Calculated properties

formula; space group; case; method; work function [eV]
Ti6TaIn5(010) surface; Cmmm; 6.6 Å film; vdW-DF2; 4.08
Pd6Cu5Ge; -; (010) thin film, about 13 Å thick (on the ordered crystal's own axes); GGA-PBEsol; 4.91